DFT results

A Zn atom (neighbours O at 1.91, 2.01 and 2.03 Å; H at 1.67 Å; nearest metal Zn at 2.98 Å; 1.67 Å from the defect) at interstitial H (charge -1; as H on metal; nearest metals Zn at 1.7 Å, Zn at 1.7 Å, Zn at 2.6 Å, Zn at 2.8 Å and Zn at 3.3 Å) in amorphous InGaZnO4 was studied in LAK on r2SCAN geometries (remark: such values missed their lab check; a learned potential made the glass; usually not the lowest form at this charge; includes a lasting rearrangement of the glass; the sign means little, as η is near 1), where its ⁶⁷Zn quadrupole coupling C_Q (eQV_zz/h) equals 19.7 MHz and its EFG asymmetry parameter η equals 0.93.